Computed values

Compound; Space group; Theory; Remark; Result
SrCaTbBiO6; P-1; r2SCAN+rVV10; -; "conduction-band density of states effective mass 0.66 mₑ; hole density-of-states effective mass 5.14 mₑ; minimum energy separation to the next conduction band for states near the CBM 0.07 eV; smallest principal value of the conduction-band effective mass tensor 0.59 mₑ; m*_e along the heaviest axis 0.81 mₑ; magnitude of the exchange splitting of the conduction band edge 0.00 eV"
(0001) 211 MAX phase chromium aluminum carbide surface; -; r2SCAN; on the Cr side of (0001), with the saddle 0.50 eV below the gas; H2O dissociation barrier starting from the gas-phase molecule at the r2SCAN level 0.00 eV